First-principles data

K₂AlF₅·H₂O in Cmcm was studied in r2SCAN, where its field gradient Vzz (K) equals 0.59 ×10²¹ V/m², its field gradient's asymmetry (K) equals 0.61, its quadrupole coupling size (K) equals 0.856 MHz, its highest NQR line (K) equals 0.454 MHz, its field gradient Vzz (Al) equals 2.75 ×10²¹ V/m² and its field gradient's asymmetry (Al) equals 0.23.
Within r2SCAN, Y₂Co₂Si₂C in C2/m is found to have a field gradient Vzz (Y) of -2.03 ×10²¹ V/m², a field gradient's asymmetry (Y) of 0.53, a field gradient Vzz (Co) of 3.71 ×10²¹ V/m², a field gradient's asymmetry (Co) of 0.55, a quadrupole coupling size (Co) of 37.7 MHz and a highest NQR line (Co) of 7.82 MHz.
Within r2SCAN+rVV10, CsRb(NH2)2 in Pm is found to have a field gradient Vzz (Cs) of -2.96 ×10²¹ V/m², a field gradient's asymmetry (Cs) of 0.94, a quadrupole coupling size (Cs) of 0.246 MHz, a highest NQR line (Cs) of 0.048 MHz, a field gradient Vzz (Rb) of 0.53 ×10²¹ V/m² and a field gradient's asymmetry (Rb) of 0.71.
CaPdZnSn₂ in I4̄m2 was studied in r2SCAN, where its field gradient Vzz (Ca) equals 0.39 ×10²¹ V/m², its field gradient's asymmetry (Ca) equals 0.00, its quadrupole coupling size (Ca) equals 0.385 MHz, its highest NQR line (Ca) equals 0.082 MHz, its field gradient Vzz (Zn) equals -0.74 ×10²¹ V/m² and its field gradient's asymmetry (Zn) equals 0.00.